Calculated properties

Within rev-vdW-DF2, CH3CH2I* → C2H5* + I* on Ru(0001) precovered with 5.9 CH3/nm² (surface cell area 1.02 nm²) (remark: this method missed its lab check on clean surfaces' barriers; any barrier to entering the layer is left out) is found to have an energy of the transition state relative to the gas-phase reactant of -0.66 eV. Ir growth on Ir(111) by thermal ALD with successive exposures to Ir(hexafluoroacetylacetonate)(CO)2, O2 and CH3OH (doses: 10 Pa for 2 s then 100 Pa for 10 s then 100 Pa for 10 s, with 5 s purges, hfac: hexafluoroacetylacetonate) was studied in a mean-field microkinetic model on rev-vdW-DF2 (worse than guessing on published processes) (remark: this model missed its lab check; the model has no sink for the precursor's carbon, so any that stays limits growth; etching; that may be false, as this functional puts deposition too far uphill; the outcome rests on a by-product's vapour pressure, which is very unsure; etching may be this functional's error), where its net Ir growth per cycle (400 °C) equals -5.8 atoms/nm².